First-principles data

GW (G0W0 from HSE06) predicts that GeCl3 (R-3) (P = 4 GPa) has a theoretical minimum direct band gap of 6.879 eV and a median energy of optical excitations of 12.20 eV.
r2SCAN+D3(BJ) predicts that SiP2O6F2 (P-3) (biaxially strained by +0.75% in the (0001) plane) has a theoretical minimum direct band gap of 7.481 eV.
GW (G0W0 from HSE06) predicts that FeO4 (I-42m) (on the lattice of RuO4) has a theoretical minimum direct band gap of 4.700 eV.
HSE06 predicts that AgPt2S4 (P2/m) has a theoretical minimum direct band gap of 1.617 eV.
DD-r2SCANH gives Al6Ba4O12Se (I-43m) a theoretical minimum direct band gap of 5.261 eV.
HSE06 predicts that BiCaAsO6 (P312) has a theoretical minimum direct band gap of 3.552 eV and a mh* (harmonic average over directions) of 4.647 m_e.
HSE06@PBE gives Ta2Sr3O8 (R-3m) (uniaxially strained by +1% along [1-100]) a theoretical minimum direct band gap of 5.729 eV.
GW (G0W0 from PBE) predicts that Hf2SnBaO6 (Pmm2) has a theoretical minimum direct band gap of 4.688 eV.
LDA gives Ga4AlNP4 (R3m) (biaxially strained by -1.5% in the (0001) plane) (remark: doubtful: the gap is so narrow that the bands may be crossed or inverted) a theoretical minimum direct band gap of 0.090 eV.
SOGGA11-X predicts that PbCa2Cl6 (P-31m) (biaxially strained by -1.5% in the (0001) plane) has a theoretical minimum direct band gap of 6.735 eV.
DD-RSH-CAM gives Ti2Al2O7 (C2/c) a theoretical minimum direct band gap of 7.253 eV.
HSE06 gives HgPb2SSe2 (Cmc2_1) a theoretical minimum direct band gap of 1.579 eV.
HSE06 predicts that B2Al5P7 (R3m) has a theoretical minimum direct band gap of 1.981 eV.
HSE06+D3 predicts that C20H10N2 (P-1) (P = 6 GPa) (remark: doubtful: the cell isn't fully relaxed) has a theoretical minimum direct band gap of 1.151 eV.
PBEsol gives AlInCdSe4 (I-4) a theoretical minimum direct band gap of 1.335 eV.
HSE06 predicts that chalcopyrite AlCuTe2 (biaxially strained by +1.5% in the (001) plane) has a theoretical minimum direct band gap of 2.113 eV, a mh* (harmonic average over directions) of 0.311 m_e, a strain energy of 2.634 meV/atom and an avg. in-plane stress (+ = tension) of 0.922 GPa. As measured, unstrained AlCuTe2 (I-42d) has a band gap of 2.06 eV.
HSE06 predicts that Ir5Ta4P5 (I-4) has a theoretical minimum direct band gap of 1.745 eV.
GW (G0W0 from r2SCAN) gives CdBa2SeO6 (Fm-3m) (using the Ba2MgSeO6 cell parameters) a theoretical minimum direct band gap of 2.447 eV and a median energy of optical excitations of 11.28 eV.
CAM-B3LYP predicts that FeC4O4 (Ibam) has a theoretical minimum direct band gap of 6.168 eV.
DD-RSH-CAM predicts that Ba2BiCl (R-3m) has a theoretical minimum direct band gap of 1.685 eV.
HSE06 predicts that PbLaBiZrO6 (R3) has a theoretical minimum direct band gap of 3.919 eV and a median energy of optical excitations of 8.154 eV.
r2SCAN+rVV10 predicts that Ga2Al2BaO7 (P6_3/m) (P = 4.5 GPa) has a theoretical minimum direct band gap of 4.868 eV.
HSE06 predicts that CdSc2SnO6 (R3) (+0.5% uniaxial strain along [0001]) has a theoretical minimum direct band gap of 4.281 eV and a median energy of optical excitations of 9.433 eV.
r2SCAN gives LaZrNbO6 (P-31c) a theoretical minimum direct band gap of 4.316 eV.